Nb3MoS8 (R3m) was studied in GFN1-xTB (tight binding) (remark: doubtful: it relaxed to a cell whose proportions differ from the given one's by over 8%), where its lowest zone-centre optic mode frequency (negative when imaginary) equals 103.8 cm^-1.
Within HSE06, AlPdSrBa (R3m, No. 160) is found to have a volume of 37.1 Å³ per atom.
Within LDA, MgY2Te4 (R-3m) is found to have a lowest zone-centre optic mode frequency (negative when imaginary) of 35.73 cm^-1.
SnHfGe2O8 (Cm, No. 8) was studied in HSE03, where its me* equals 0.37 mₑ.
2H-YCuO2 (P63/mmc) (-1% biaxial strain in the (0001) plane) was studied in BLYP, where its E_strain equals 2.195 meV atom⁻¹ and its average in-plane stress (tensile positive) equals -1.872 GPa.
Ta2PtAl3 (P63/mmc) was studied in HSE06, where its K0 equals 193 GPa.
Ca2H3Cl (P-3m1, No. 164) was studied in AFQMC, where its cohesive energy equals 3.169 eV atom⁻¹.
Cd2SbI (I-42d, No. 122) was studied in PBEsol (remark: doubtful), where its static dielectric constant equals 13.5.
RbCsH2Se2 (Pm, No. 6) was studied in HSE06+BSE, where its Eb (lowest direct exciton) equals 1.036 eV, its energy of the lowest optically active exciton equals 2.605 eV and its refractive index n at 589 nm with electron-hole interaction equals 2.036.
AuAgPt2 (P2/m, No. 10) (biaxially strained by +1% in the (001) plane) was studied in r2SCAN+SOC, where its density of states within about 0.2 eV of the Fermi energy equals 0.489 states/eV per atom, its avg. Fermi velocity vF equals 5.754 10⁵ m/s, its E_strain equals 3.201 meV atom⁻¹ and its average in-plane stress (tensile positive) equals 3.002 GPa.
Within MEAM (force field), L1₁-ordered CuPt (at 6 gigapascals) (remark: without LO-TO splitting) is found to have a maximum zone-center phonon frequency (no LO-TO splitting) of 190 cm^-1.
Within r2SCAN+D3(BJ), AgRbS (P63/mmc, No. 194) (remark: doubtful: it includes the strain energy of another functional's geometry) is found to have an E_f of -0.82 eV atom⁻¹.